Compound; Space group; Case; Method; Enthalpy of formation [eV atom⁻¹]; measured
monoclinic BaOs3ReSi4; P2_1/m; -; r2SCAN; -0.26; -
orthorhombic DyGa; Cmcm; -; r2SCAN; -0.75; -
hexagonal YZn5; P6/mmm; -; r2SCAN; -0.35; -
Mg3CdS4; P-43m; -; r2SCAN; -1.44; -
tetragonal Be2GeP4Sn; I-4; -; r2SCAN; -0.31; -
Ta3Ge; P42/n; -; PBEsol; -0.32; -
monoclinic Hf3O10Pt2; C2/m; -; r²SCAN0; -2.52; -
rhombohedral Ni5O12Pd3; R3; -; r²SCAN+U; -0.88; -
TiO2; Pbcn; -; r2SCAN; -3.31; TiO2 (phase not stated): formation enthalpy -944.7 kJ/mol, or -3.264 eV/atom (298 K)
tetragonal O4Sn3; P4_2/mbc; -; r2SCAN; -1.56; -
monoclinic CaNd2Sc4Te8Y; C2/m; no spin; r2SCAN; -1.46; -
MnP-type IrSi; Pnma; -; PBEsol; -0.73; formation enthalpy -134 kJ/mol (298 K)
tetragonal Be2GaLiTe4; I-42m; -; r2SCAN; -0.57; -
U2Mo; P6/mmm; -; r²SCAN+rVV10; 0.04; -
triclinic Br4F10H4Si3Y4; P-1; -; r2SCAN; -2.64; -
CaIn5Pb2; P4/mmm; -; PBEsol; -0.15; -
cubic Nb6PbPt; Pm-3; -; r2SCAN; -0.16; -
rhombohedral HgIn2Te4; R3; -; r2SCAN; -0.40; -
tetragonal AlFe2MgN4; I-4; -; r2SCAN; -0.57; -
trigonal Cd6Nd2S9; P31m; -; r2SCAN; -1.24; -
monoclinic O16Pt7V; C2/m; -; r²SCAN+U; -0.95; -
orthorhombic BeRu4Si2; Pnma; -; r2SCAN; -0.45; -
monoclinic Ag2SiTe3; Cc; -; r²SCAN+rVV10; -0.08; -
Ir2GaGe; Pmn21; -; PBEsol; -0.27; -